Calculated properties

Task: estimate the WC result for Rh2Co3 [No. 69] (at 5 GPa).
Answer: magnetic moment per atom 1.2 μ_B/atom